Computed values

Ti-W-Al compound Ti6WAl5 (space group Cmmm), (010) facet, 18.5 Å film
functional: EAM (force field)
surface formation energy: 1.01 J m-2